{"formula": "amorphous InGaZnO4 of low density (5.53 g/cm³)", "case": "O atom (bonded to 2 In and 3 Zn; 3.34 Å from the defect) at interstitial H (charge +1; as a hydroxyl; nearest metals Ga at 2.4 Å, Ga at 2.6 Å, Zn at 2.6 Å, Zn at 2.9 Å and Ga at 3.0 Å)", "xc": "r2SCAN", "remark": "not checked against measurements; a learned potential made the glass; without the cell's charged background, about 0.2 eV higher per unit of positive charge; with the core hole its sign may differ", "initial-state O 1s core-level binding energy shift relative to the O average in the defect-free film [eV]": 0.21, "change in the atom's initial-state O 1s binding energy on introducing the defect [eV]": -0.01}